SrMg2Ag4 (I4/mmm), (100) surface, 14.3 Å film by r2SCAN+SOC (remark: doubtful: it includes the strain energy of another functional's geometry) -> E_surf 0.97 J m-2
Ca2MgPt2 (Immm, orthorhombic), (100) surface, slab thickness = 6.4 Å by HSE (remark: doubtful: it includes the strain energy of another functional's geometry) -> E_surf 1.04 J m-2
AuCu2 (I4/mmm, tetragonal), (110) surface, slab thickness = 6.5 Å by r²SCAN -> E_surf 1.21 J m-2
FePd3Cu (Cmcm, orthorhombic), (100) surface, slab thickness = 3.9 Å by r²SCAN -> E_surf 1.80 J m-2